* F6 Ga1 Sb1 (space group R-3): WC (remark: without LO-TO splitting) highest-frequency Γ mode without LO–TO splitting 548 cm^-1
* Br6 K3 Lu1 (space group R3): SevenNet-l3i5 (machine-learned potential) (remark: without LO-TO splitting) highest-frequency Γ mode without LO–TO splitting 157 cm^-1
* S1 Se1 Zn2 (space group I-42d), -1% biaxial strain in the (110) plane: PBEsol (remark: without LO-TO splitting) highest-frequency Γ mode without LO–TO splitting 322 cm^-1
* CaAgZn2 (space group R-3m): PBEsol (remark: without LO-TO splitting) highest-frequency Γ mode without LO–TO splitting 202 cm^-1
* Cd6 S1 Se1 Te4 (space group C2): PET-OMAD-S (machine-learned potential) (remark: without LO-TO splitting) highest-frequency Γ mode without LO–TO splitting 258 cm^-1
* In1 N4 Sc1 Y2 (space group Cmmm): PBEsol (remark: without LO-TO splitting) highest-frequency Γ mode without LO–TO splitting 616 cm^-1
* Al1 Li1 Mg2 Se4 (space group I-4): PET-MAD-S 1.6 (machine-learned potential) (remark: without LO-TO splitting) highest-frequency Γ mode without LO–TO splitting 383 cm^-1
* Nb5 W1 (space group C2/m): r2SCAN (remark: without LO-TO splitting) highest-frequency Γ mode without LO–TO splitting 218 cm^-1
* Nb2 W5 (space group R-3m): PET-MAD-S 1.6 (machine-learned potential) (remark: without LO-TO splitting) highest-frequency Γ mode without LO–TO splitting 207 cm^-1
* Bi2 Ca1 Cs2 Mg1 (space group P-4m2): PET-MAD-S 1.6 (machine-learned potential) (remark: without LO-TO splitting) highest-frequency Γ mode without LO–TO splitting 200 cm^-1
* Br6 Cd1 Rb2 Sn1 (space group R3): r2SCAN (remark: without LO-TO splitting) highest-frequency Γ mode without LO–TO splitting 164 cm^-1
* LaRu2Ga3 (space group P6/mmm): HSE06 (remark: without LO-TO splitting) highest-frequency Γ mode without LO–TO splitting 262 cm^-1